formula; space group; case; functional; result
Ga2AlN2Sb; Cm; -; DFT-PBEsol; "a-axis length 12.52 Å; b 3.164 Å; lattice parameter c 5.023 Å; crystallographic density D_x 5.715 g/cm^3; mean nearest-neighbor separation 2.075 Å; conventional-cell β 112.6 deg"
AlCuN; P4/nmm; pressure: 12 GPa; DFT (r2SCAN); "a-axis length 2.726 Å; lattice parameter c 7.595 Å; crystallographic density D_x 6.152 g/cm^3; mean nearest-neighbor separation 1.970 Å; avg. NN distance at the Al site (5 neighbors) 1.955 Å"
CdSbO2F; P21/m; +1% equibiaxial strain in (100); r2SCAN+D3(BJ); "a-axis length 5.188 Å; b 3.982 Å; lattice parameter c 7.489 Å; crystallographic density D_x 6.155 g/cm^3; mean nearest-neighbor separation 2.054 Å; d_min(O–first shell) 1.960 Å"
CaLaIn4; Imm2; -3% strain applied along the [100] axis; DFT (r2SCAN); "a-axis length 4.670 Å; b 7.701 Å; lattice parameter c 9.228 Å; crystallographic density D_x 6.388 g/cm^3; mean nearest-neighbor separation 3.059 Å; d_min(Ca–first shell) 3.393 Å"